Simulation summary

cubic cesium bismuthide (Fm-3m), at the lattice parameters of Cs$_3$Sb
functional: WC
average electron effective mass: 0.12 m₀

ordered K<sub>0.5</sub>Rb<sub>0.5</sub>Au (Fm-3m, #225)
functional: DFT (PBEsol)
B$_0$: 22 GPa

HgSnSe$_2$, sheet
functional: DFT (LDA)
directional harmonic mean hole mass ⟨1/m$_h$*⟩⁻¹: 0.697 m₀

Hf2Ge2PI (P4mm)
functional: optB86b-vdW
mean atomic volume: 20 A^3/atom